Computed values

r²SCAN predicts that NaLi₁₅O₈ (F4̄3m) has a density of 2.10 g/cm³, an energy above competing phases of 35 meV/atom and a cohesive energy of 3.89 eV/atom.
r2SCAN+rVV10 gives Gd₂Os (I4/mmm) a density of 10.92 g/cm³, an energy above competing phases of 45 meV/atom, a cohesive energy of 5.86 eV/atom and a states at Fermi level of 0.43 per eV per atom.